{"compound": "Pt7 Si1", "space_group": "Fm-3m", "method": "r²SCAN", "density of states within about 0.2 eV of the Fermi level [states/eV per atom]": 1.029}
{"compound": "In1 Mg1 Sb1 Sn1", "space_group": "P4mm", "system": "-1.5% [001] uniaxial strain", "method": "LDA", "remark": "doubtful", "density of states within about 0.2 eV of the Fermi level [states/eV per atom]": 0.433, "mean Fermi velocity [10⁵ m/s]": 9.075}
{"compound": "Cr1 Nb5", "space_group": "P4/mmm", "method": "r²SCAN", "density of states within about 0.2 eV of the Fermi level [states/eV per atom]": 1.261}
{"compound": "Cu1 Ni1 Pt1", "space_group": "Imma", "system": "P = 4.5 GPa", "method": "HSE03", "density of states within about 0.2 eV of the Fermi level [states/eV per atom]": 0.292, "spin polarisation near the Fermi level [%]": -22.28, "largest spin moment on one atom [μB]": 0.824}